Simulation summary

In6ReO12 [R-3] by r2SCAN => maximum on-site magnetic moment 0.43 μ_B, net magnetization 0.00 T, ferromagnetic stabilization energy relative to the lowest competing magnetic order -1 meV per magnetic atom
triclinic CGeZn [P1] by r2SCAN (remark: the magnetic order is undecided) => maximum on-site magnetic moment 0.22 μ_B, net magnetization 0.01 T, absolute value of the spin polarization at EF 0.00 %